First-principles data

| Formula | Case | Functional | Remark | 69Ga isotropic hyperfine interaction at the main spin-bearing atom, charge state +2 [MHz] |
|---|---|---|---|---|
| an N vacancy with added H and F near the interface of Si3N4 on the polar faces of GaN | 1.4 Å into the GaN from interface 1, the Ga face, (0001), of GaN against Si3N4 | hybrid DFT (HSE06) | one site in one model; this method missed its lab check | 2700.7 |